DFT results

According to HSE06, Se-site Ru in free-standing 2H-WSe₂ single layer (remark: a hybrid suits the metal reservoir poorly; a lower bound, as the guest's own compounds aren't counted; not checked against measurements) has a formation energy when neutral (W-rich, with Ru from hcp Ru) of 3.14 eV and a formation energy when neutral (Se-rich, with Ru from hcp Ru) of 4.11 eV. At the HSE06 level, Si on Mo's site in free-standing monolayer 2H-MoS2 (remark: a lower bound, as the guest's own compounds aren't counted; not checked against measurements) shows a formation energy when neutral (Mo-rich, with Si from diamond-structure Si) of 4.42 eV and a formation energy when neutral (S-rich, with Si from diamond-structure Si) of 1.50 eV.